DFT results

1. orthorhombic Sr₃As₄ (Fdd2): G0W0 from r²SCAN (with r²SCAN's spin-orbit coupling added) calculated least direct gap by G0W0 with spin-orbit coupling 1.58 eV, calculated excess of the least direct gap over the band gap by G0W0 with spin-orbit coupling 0.27 eV
2. rhombohedral CaSi(BO₃)₂ (R3̄): G0W0 from r²SCAN calculated least direct gap by G0W0 with spin-orbit coupling 9.53 eV, calculated excess of the least direct gap over the band gap by G0W0 with spin-orbit coupling 0.09 eV
3. tetragonal BeSiSb₂ (I4̄2d): G0W0 from r²SCAN (with r²SCAN's spin-orbit coupling added) calculated least direct gap by G0W0 with spin-orbit coupling 1.31 eV, calculated excess of the least direct gap over the band gap by G0W0 with spin-orbit coupling 0.40 eV
4. MgIn2SnAs4 (I-42m): G0W0 from r²SCAN (with r²SCAN's spin-orbit coupling added) calculated least direct gap by G0W0 with spin-orbit coupling 0.91 eV, calculated excess of the least direct gap over the band gap by G0W0 with spin-orbit coupling 0.00 eV
5. Bi2WO6 (Pca21): G0W0 from r²SCAN (with r²SCAN's spin-orbit coupling added) calculated least direct gap by G0W0 with spin-orbit coupling 3.68 eV, calculated excess of the least direct gap over the band gap by G0W0 with spin-orbit coupling 0.01 eV
6. orthorhombic NbO₂I (Ama2): G0W0 from r²SCAN (with r²SCAN's spin-orbit coupling added) calculated least direct gap by G0W0 with spin-orbit coupling 2.17 eV, calculated excess of the least direct gap over the band gap by G0W0 with spin-orbit coupling 0.02 eV
7. rhombohedral Al4C3 (R-3m): G0W0 from r²SCAN calculated least direct gap by G0W0 with spin-orbit coupling 3.11 eV, calculated excess of the least direct gap over the band gap by G0W0 with spin-orbit coupling 0.71 eV
8. rhombohedral CaMgSe₂ (R3̄m): G0W0 from r²SCAN (with r²SCAN's spin-orbit coupling added) calculated least direct gap by G0W0 with spin-orbit coupling 4.41 eV, calculated excess of the least direct gap over the band gap by G0W0 with spin-orbit coupling 0.16 eV
9. orthorhombic HfSnS₃ (Cmc2₁): G0W0 from r²SCAN (with r²SCAN's spin-orbit coupling added) calculated least direct gap by G0W0 with spin-orbit coupling 2.10 eV, calculated excess of the least direct gap over the band gap by G0W0 with spin-orbit coupling 0.08 eV
10. Mg2SiO4 (Fd-3m): G0W0 from r²SCAN calculated least direct gap by G0W0 with spin-orbit coupling 8.66 eV, calculated excess of the least direct gap over the band gap by G0W0 with spin-orbit coupling 0.02 eV
11. tetragonal NaInP₂ (P4̄2₁m): G0W0 from r²SCAN (with r²SCAN's spin-orbit coupling added) calculated least direct gap by G0W0 with spin-orbit coupling 2.49 eV, calculated excess of the least direct gap over the band gap by G0W0 with spin-orbit coupling 0.66 eV
12. orthorhombic CsHgSbTe₃ (Pmn2₁): G0W0 from r²SCAN (with r²SCAN's spin-orbit coupling added) calculated least direct gap by G0W0 with spin-orbit coupling 1.57 eV, calculated excess of the least direct gap over the band gap by G0W0 with spin-orbit coupling 0.00 eV
13. cubic Ba₃Au₂Al₂O₅ (I2₁3): G0W0 from r²SCAN (with r²SCAN's spin-orbit coupling added) calculated least direct gap by G0W0 with spin-orbit coupling 3.37 eV, calculated excess of the least direct gap over the band gap by G0W0 with spin-orbit coupling 0.11 eV
14. α-aluminium oxide (R3̄c): G0W0 from r²SCAN calculated least direct gap by G0W0 with spin-orbit coupling 9.70 eV, calculated excess of the least direct gap over the band gap by G0W0 with spin-orbit coupling 0.00 eV
15. triclinic RuMo₂Se₄ (P1̄): G0W0 from r²SCAN (with r²SCAN's spin-orbit coupling added) calculated least direct gap by G0W0 with spin-orbit coupling 0.93 eV, calculated excess of the least direct gap over the band gap by G0W0 with spin-orbit coupling 0.00 eV
16. ZnBeSe2 (P-4m2): G0W0 from r²SCAN (with r²SCAN's spin-orbit coupling added) calculated least direct gap by G0W0 with spin-orbit coupling 3.91 eV, calculated excess of the least direct gap over the band gap by G0W0 with spin-orbit coupling 0.00 eV
17. orthorhombic B₂AsP (Pmn2₁): G0W0 from r²SCAN (with r²SCAN's spin-orbit coupling added) calculated least direct gap by G0W0 with spin-orbit coupling 2.10 eV, calculated excess of the least direct gap over the band gap by G0W0 with spin-orbit coupling 0.15 eV
18. trigonal Cs₃ScSi₂O₆F₂ (P3̄m1): G0W0 from r²SCAN (with r²SCAN's spin-orbit coupling added) calculated least direct gap by G0W0 with spin-orbit coupling 7.59 eV, calculated excess of the least direct gap over the band gap by G0W0 with spin-orbit coupling 0.00 eV
19. LiScS2 (P3m1): G0W0 from r²SCAN calculated least direct gap by G0W0 with spin-orbit coupling 4.45 eV, calculated excess of the least direct gap over the band gap by G0W0 with spin-orbit coupling 0.83 eV
20. kyanite (Al₂SiO₅): G0W0 from r²SCAN calculated least direct gap by G0W0 with spin-orbit coupling 9.46 eV, calculated excess of the least direct gap over the band gap by G0W0 with spin-orbit coupling 0.13 eV
21. tetragonal Sr₃PbSeS₃ (P4/mmm): G0W0 from r²SCAN (with r²SCAN's spin-orbit coupling added) calculated least direct gap by G0W0 with spin-orbit coupling 1.20 eV, calculated excess of the least direct gap over the band gap by G0W0 with spin-orbit coupling 0.00 eV
22. antifluorite lithia: G0W0 from r²SCAN calculated least direct gap by G0W0 with spin-orbit coupling 8.65 eV, calculated excess of the least direct gap over the band gap by G0W0 with spin-orbit coupling 0.48 eV
23. Tl2CaTe2 (R-3m): G0W0 from r²SCAN (with r²SCAN's spin-orbit coupling added) calculated least direct gap by G0W0 with spin-orbit coupling 1.63 eV, calculated excess of the least direct gap over the band gap by G0W0 with spin-orbit coupling 0.39 eV
24. LiNbO3-type zinc metastannate (R3c): G0W0 from r²SCAN (with r²SCAN's spin-orbit coupling added) calculated least direct gap by G0W0 with spin-orbit coupling 3.56 eV, calculated excess of the least direct gap over the band gap by G0W0 with spin-orbit coupling 0.00 eV